Computed values

When La<sub>2</sub>NiTiO<sub>6</sub> (No. 11) is calculated with r2SCAN+U, the E<sub>f</sub> is -3.23 eV atom⁻¹.

We ran r²SCAN on hexagonal PrPd₂Ga₃ (P6/mmm) (remark: 4f moments left out) and found that its net magnetization is 0.00 Bohr magnetons per atom.

When Tl<sub>2</sub>HfTe<sub>3</sub> (No. 11) (temperature: 600, bands: hse06, carriers: holes, doping: 19) is calculated with perturbation theory (r2SCAN), the ε<sub>∞</sub> (AMSET input) is 13.0.

We ran r2SCAN+rVV10 on TlAsO<sub>2</sub> (No. 57) and found that its density ρ is 7.20 g/cm³, its decomposition energy (negative if stable) is 21 meV per atom and its cohesive energy is 3.93 eV atom⁻¹.

We ran r2SCAN+rVV10 on Sc<sub>5</sub>BSe<sub>4</sub> (No. 166) and found that its density ρ is 4.76 g/cm³, its decomposition energy (negative if stable) is 133 meV per atom, its cohesive energy is 5.36 eV atom⁻¹ and its electronic density of states at the Fermi level N(E<sub>F</sub>) is 0.52 per eV per atom.

When Cu2ZnSnS4 (I-42m) is calculated with r²SCAN, the density ρ is 4.60 g/cm³, the decomposition energy (negative if stable) is 5 meV per atom and the cohesive energy is 3.61 eV atom⁻¹. As measured, it has a density of 4.54 g/cm³ (kesterite, powder, measured density, not X-ray, direct density measurement).

We ran HSE06, on the structure from r2SCAN+U, of the electrons alone, at long wavelengths on Y<sub>2</sub>FeSbO<sub>7</sub> (No. 74) and found that its index of refraction calculated with HSE06 is 2.050 and its HSE06 birefringence is 0.077.

We ran r2SCAN+U on AlCrCl<sub>6</sub> (No. 5) (remark: the magnetic order is undecided) and found that its maximum local moment m<sub>max</sub> is 2.74 Bohr magnetons, its μ_0M_s is 0.19 T and its energy change from FM to the most stable non-FM ordering is 0.0 meV per magnetic atom.

When Sc2HfSe4 (Cmmm) is calculated with r2SCAN+rVV10, from the Fermi surface, the ⟨ω<sub>p</sub>⟩ is 3.83 eV.

We ran r²SCAN on Cu2TiTe3 (C2/m) and found that its hyperbolic bandwidth is 0.00 eV, its chroma is 1, its lightness L* is 70.7, its colour coordinate a* is 0.00, its b* component in CIE L*a*b* color space is 1 and its flat-surface absorptance averaged over the solar spectrum is 58 %.

We ran r2SCAN+rVV10 on ordered InAs<sub>0.25</sub>P<sub>0.75</sub> (No. 38) and found that its density ρ is 4.98 g/cm³, its decomposition energy (negative if stable) is 4 meV per atom and its cohesive energy is 3.39 eV atom⁻¹.

We ran r2SCAN+rVV10 on MgSc<sub>2</sub>Te<sub>4</sub> (No. 12) and found that its computed E<sub>g</sub> (direct) is 0.84 eV.

When SrNi<sub>2</sub>Al<sub>5</sub> (No. 71) is calculated with r²SCAN, the hyperbolic bandwidth is 0.00 eV, the chroma is 2, the lightness L* is 76, the colour coordinate a* is -2, the b* component in CIE L*a*b* color space is 0.0 and the minimum ħω_p over polarizations is 4.15 eV.

We ran TASK on InGeS (No. 166) and found that its computed band gap E<sub>g</sub> is 1.36 eV.

When PtVO<sub>4</sub> (No. 109) is calculated with Boltzmann equation in r2SCAN, the proportion of κ<sub>L</sub> due to wave-like phonon tunnelling at 300 K (Boltzmann equation, r2SCAN) is 1.96 % and the mode-averaged phonon linewidth normalized by frequency at 300 K with the r2SCAN meta-GGA is 1.1 %.

When Mo<sub>5</sub>Mn (No. 123) (double counting: fixed, bands: r2scan, kelvin: 600) is calculated with r2SCAN+DMFT at 600 K with a fixed double counting, paramagnetic, with an assumed rate for phonons (remark: with mostly assumed scattering), the electrical resistivity at 600 K from dynamical mean-field theory is 32.8 μΩ·cm.

When K<sub>2</sub>Ag<sub>2</sub>In (No. 71) is calculated with r2SCAN, for the best-conducting or the mean polarisation, the energy ħω_pl of the lowest plasma resonance (highest-conductivity or mean polarisation) is 4.50 eV.

We ran Boltzmann equation in r2SCAN+rVV10, with Hg's mass set to 112.4 on MgHg<sub>2</sub>Te<sub>3</sub> (No. 44) (temperature: 300, mass of: Hg, mass: 112.4) and found that its coherence fraction κ<sub>C</sub>/(κ<sub>P</sub> + κ<sub>C</sub>) at 300 K from r2SCAN BTE calculations with one element's mass modified is 12.00 %, its four-phonon contribution to the total scattering rate of heat-carrying phonons at 300 K with one element's mass modified (BTE, r2SCAN) is 35.0 %, its κ-weighted median phonon MFP at 300 K with mass substitution on one element (Boltzmann transport, r2SCAN meta-GGA) is 17.9 nm, its κ<sub>L</sub> along a at 300 K (BTE, r2SCAN, one element's mass modified) is 0.90 W/mK, its phonon thermal conductivity along the b axis at T = 300 K from r²SCAN Boltzmann transport calculations with the mass of one atomic species modified is 0.70 W/mK and its phonon thermal conductivity in the c direction at 300 K from the BTE with r2SCAN force constants and one element assigned a different mass is 0.86 W/mK.

When BaZnS<sub>2</sub> (No. 62) is calculated with r2SCAN+rVV10, the κ<sub>lat</sub> along the a axis at 300 K from the phonon Boltzmann equation in r2SCAN is 1.05 W/mK, the b-axis lattice thermal conductivity at 300 K from the Boltzmann transport equation with r2SCAN is 2.07 W/mK, the κ<sub>L</sub> along c at 300 K (r2SCAN-BTE) is 1.13 W/mK, the thermal-conductivity-weighted median phonon mean free path at 300 K from r2SCAN BTE calculations is 5.4 nm, the isotope-pure κ<sub>ph</sub> at T = 300 K, averaged over directions (BTE, r2SCAN) is 1.43 W/mK and the τ<sub>4ph</sub>⁻¹/τ<sub>tot</sub>⁻¹ for heat-carrying modes (r2SCAN-BTE, T = 300 K) is 22.8 %.

When Ag3SnTe3 (R-3) is calculated with r2SCAN+rVV10, the G-modulus is 16 GPa and the Young's modulus of elasticity is 43 GPa.

We ran r2SCAN+rVV10 on ZnScGaO<sub>4</sub> (No. 160) and found that its density ρ is 5.18 g/cm³, its decomposition energy (negative if stable) is 38 meV per atom and its cohesive energy is 5.54 eV atom⁻¹.

We ran r²SCAN on AgCuZnGeTe4 (I-4) (remark: without scattering by electrons) and found that its κ<sub>lat</sub> along the a axis at 300 K from the phonon Boltzmann equation in r2SCAN is 3.52 W/mK, its b-axis lattice thermal conductivity at 300 K from the Boltzmann transport equation with r2SCAN is 3.52 W/mK, its κ<sub>L</sub> along c at 300 K (r2SCAN-BTE) is 2.84 W/mK, its isotope-pure κ<sub>ph</sub> at T = 300 K, averaged over directions (BTE, r2SCAN) is 3.34 W/mK and its largest eigenvalue of κ<sub>lat</sub> (r2SCAN, phonon BTE, T = 300 K) is 3.52 W/mK.

We ran r2SCAN, harmonic on CaAlTaO<sub>5</sub> (No. 15) and found that its lowest zone-centre optical mode frequency calculated with r2SCAN (negative if imaginary) is 44 cm^-1, its highest q = 0 phonon frequency from the analytic part of the r2SCAN dynamical matrix is 945 cm^-1, its r2SCAN minimum phonon frequency ω<sub>min</sub> over cell-doubling modes (< 0 if imaginary) is -15 cm^-1, its max. imag. phonon freq. (r2SCAN, listed as negative, 0 if none) is -15 cm^-1 and its highest frequency in the r²SCAN phonon dispersion is 949 cm^-1.

When LiRuIn<sub>2</sub> (No. 225) is calculated with r2SCAN+rVV10, the E<sub>f</sub> is -0.21 eV atom⁻¹.